| Compound | Space group | Case | Method | Remark | VBM depth below vacuum [eV] | expt. |
|---|---|---|---|---|---|---|
| MgHg3Se4 | P-43m | (110) facet, top layer Hg2Se2, then MgHgSe2, from the bulk band edges | HSE06 | - | 6.13 | - |
| LiIO3 | Pna21 | (100) surface, ending in Li over O, from the bulk band edges | HSE06 | - | 7.51 | - |
| Ca2Fe3O8 | P-1 | (01-1) facet, top layer O, then O and Ca, from the bulk band edges | r²SCAN+U | - | 5.98 | - |
| Ga3AlP4 | I-42m | (110) facet, top layer Ga2P2, then GaAlP2, from the bulk band edges | HSE06 | - | 5.90 | - |
| ZnSc2S4 | Fd-3m | (111) surface, ending in half a plane of Sc over Zn, from the bulk band edges | r²SCAN | - | 4.84 | - |
| LiPrO2 | P2_1/c | (001) facet, top layer O, then LiPrO, from the bulk band edges | HSE06 | 4f levels left out | 6.05 | - |
| Cu2ZnSnS4 | I-42m | (110) surface, ending in ZnSnS2 over Cu2S2, from the bulk band edges | HSE06 | - | 5.68 | Cu2ZnSnS4 (I-4): ionisation energy 5.28 eV (single crystal, XPS) |
| BaAl2Se4 | P4/nbm | (310) facet, top layer 0.5 Se (out of 2 Se), then half a layer of Ba, 0.5 Se (out of 2 Se), half a layer of Al, 1.5 Se (out of 2 Se), half a layer of Ba, 1.5 Se (out of 2 Se) and 2 Al, from the bulk band edges | HSE06 | - | 5.58 | - |
| Ba5P4 | Cmce | (100) facet, top layer P, then 2 Ba, from the bulk band edges | r²SCAN+rVV10 | - | 4.19 | - |
| BaCoF5 | P2_12_12_1 | (110) facet, top layer half a layer of F, then F, F, 2 F and BaCoF2, from the bulk band edges | HSE06 | - | 9.73 | - |
| niobium oxide diiodide | C2 | (401) facet, top layer I, then I, NbO, I and NbO, from the bulk band edges | r²SCAN+rVV10 | - | 5.76 | - |
| ZnPdPt2O6 | Cmmm | (021) facet, top layer 2 O, then O, from the bulk band edges | r²SCAN | - | 6.09 | - |
| orthorhombic distrontium silicide | Pnma | (101) facet, top layer Sr, then SrSi, from the bulk band edges | HSE06 | - | 2.56 | - |
| VSbO4 | I41md | (110) surface, ending in 2 O over VSb, from the bulk band edges | HSE06 | - | 7.43 | - |
| trirutile iron tellurate | - | (110) facet, top layer 3 O, then Fe4Te2O6, from the bulk band edges | r²SCAN+U | - | 8.08 | - |
| Ag2CdGeS4 | Pmn21 | (010) surface, ending in Ag2S2 over GeS, from the bulk band edges | r²SCAN | - | 5.68 | - |
| SrLaGaS4 | P2_1/m | (001) facet, top layer Sr, then S, from the bulk band edges | HSE06 | - | 4.10 | - |
| MgCd2ZnTe4 | I-4 | (102) facet, top layer MgCd2ZnTe3, then Te, from the bulk band edges | HSE06 | - | 5.90 | - |
| GdBiO4 | C2/c | (010) facet, top layer 2 O, then Gd, from the bulk band edges | HSE06 | - | 8.59 | - |
| Sr2FeSbO6 | I4/m | (100) facet, top layer 2 O, then Sr2FeSbO2, from the bulk band edges | r²SCAN+U | - | 6.57 | - |
| CrSnGeO6 | P4_2nm | (100) facet, top layer 2 O, then O, from the bulk band edges | r²SCAN+U | - | 7.67 | - |
| Zn2TeSe | P-4m2 | (001) facet, top layer half a layer of Zn, then Te, from the bulk band edges | HSE06 | - | 5.47 | - |
| huntite (CaMg3(CO3)4) | - | (10-11) facet, top layer O, then O and Mg, from the bulk band edges | HSE06 | - | 8.11 | - |
| hexagonal perovskite Ba5Nb4O15 | - | (10-10) facet, top layer half a layer of O, then Ba2NbO2, from the bulk band edges | r²SCAN | - | 5.65 | - |
| CdZn4Se4S | Imm2 | (100) facet, top layer CdZn4Se4S, then CdZn4Se4S, from the bulk band edges | HSE06 | - | 6.35 | - |
| Y3TaO7 | C222_1 | (110) facet, top layer O, then 2 O, from the bulk band edges | r²SCAN | - | 6.33 | - |
| Cu2SiSe3 | Cc | (001) facet, top layer half a layer of Se, then 2 Se, from the bulk band edges | HSE06 | - | 6.17 | - |
| nickel hydroxide | P-3m1 | (01-13) facet, top layer H (out of NiH2), then O, NiH (out of NiH2) and O, from the bulk band edges | HSE06 | - | 5.07 | - |
| TlAgTe | Pnma | (100) facet, top layer Tl, then Ag, from the bulk band edges | HSE06 | - | 4.46 | - |
| LaInF6 | Fm-3m | (100) facet, top layer F, then LaInF4, from the bulk band edges | r²SCAN | - | 10.82 | - |
| CuPt-ordered InGaAs2 | R3m | (01-18) facet, top layer InGaAs, then As, from the bulk band edges | r²SCAN+rVV10 | - | 4.88 | - |
| Cd2SeS | P3m1 | (10-10) facet, top layer CdSe, then CdS, from the bulk band edges | HSE06 | - | 6.44 | - |